Calculated properties

Within rev-vdW-DF2, SiCl2 adsorbed on Si-terminated Mo3Si(110) with 14.8 × 10¹⁴ atoms/cm² of predeposited Si (slab cell with a surface area of 1.35 nm²) (remark: an adsorbed state may be short-lived; the layer has a lower arrangement that the search missed) is found to have a shortest bond from adsorbate Si to surface Si of 2.38 Å and a longest Cl-Si bond length within the adsorbate of 2.12 Å.